{"formula": "Sr2HoRuO6", "sg": "P21/c", "xc": "PBE", "density ρ [g cm⁻³]": 6.43, "signed distance to the hull of all other phases (positive above) [meV/atom]": -12}
{"formula": "LaLuO3", "sg": "Pnma, orthorhombic", "xc": "r2SCAN", "density ρ [g cm⁻³]": 8.21, "cohesive energy (E_coh) [eV atom⁻¹]": 7.14}
{"formula": "AlF6LiV", "sg": "P312, trigonal", "xc": "r2SCAN+U", "density ρ [g cm⁻³]": 3.63}
{"formula": "Al9Ni2Sr", "sg": "P6/mmm, hexagonal", "xc": "r2SCAN", "density ρ [g cm⁻³]": 3.54, "signed distance to the hull of all other phases (positive above) [meV/atom]": -4, "cohesive energy (E_coh) [eV atom⁻¹]": 4.00, "Fermi-level density of states [per eV per atom]": 0.30}
{"formula": "CaF6FeRb2", "sg": "Immm, orthorhombic", "xc": "r2SCAN+U", "density ρ [g cm⁻³]": 3.96, "signed distance to the hull of all other phases (positive above) [meV/atom]": 0}
{"formula": "Mn3Ni2O8", "sg": "C2/m, monoclinic", "xc": "r2SCAN+U", "density ρ [g cm⁻³]": 5.24, "signed distance to the hull of all other phases (positive above) [meV/atom]": 46}
{"formula": "alpha-B3O6Sm", "xc": "PBE0", "density ρ [g cm⁻³]": 4.66, "signed distance to the hull of all other phases (positive above) [meV/atom]": 27}
{"formula": "GaNiZr", "sg": "Pnma, orthorhombic", "case": "NM calculation", "xc": "PBE", "density ρ [g cm⁻³]": 7.60, "cohesive energy (E_coh) [eV atom⁻¹]": 5.14, "Fermi-level density of states [per eV per atom]": 0.72}